First-principles data

## BiInTe in Pnma
r2SCANh results
computed minimum direct band gap: 1.29 eV
density ρ: 6.92 g cm⁻³
signed distance to the hull of all other phases (positive above): -10 meV/atom

## gallium vanadium oxide (GaVO4) in I-4
HSE results
computed minimum direct band gap: 5.27 eV

## Sr7W4O19 in C2/m
HSE results
computed minimum direct band gap: 4.31 eV
computed band gap including spin-orbit coupling: 4.25 eV
density ρ: 6.90 g cm⁻³
signed distance to the hull of all other phases (positive above): 10 meV/atom

## iron titanium tantalum oxide (FeTiTaO6) in P42nm
HSE results
computed minimum direct band gap: 3.50 eV
density ρ: 6.50 g cm⁻³
signed distance to the hull of all other phases (positive above): 30 meV/atom

## BaCdOTe in P63mc
HSE06+D3 results
computed minimum direct band gap: 2.65 eV
computed band gap including spin-orbit coupling: 2.37 eV
density ρ: 6.07 g cm⁻³
signed distance to the hull of all other phases (positive above): -47 meV/atom

## cadmium zinc sulfide (Cd4ZnS5) in R3m
HSE results
computed minimum direct band gap: 2.20 eV
computed band gap including spin-orbit coupling: 2.18 eV

## monoclinic double perovskite Sr2SmNbO6
HSE results
remark: 4f levels left out
computed minimum direct band gap: 4.91 eV

## bismuth tin sulfide (Bi2Sn5S8) in P-3m1
HSE06+D3 results
computed minimum direct band gap: 0.24 eV
computed band gap including spin-orbit coupling: 0.00 eV
density ρ: 5.88 g cm⁻³
signed distance to the hull of all other phases (positive above): 80 meV/atom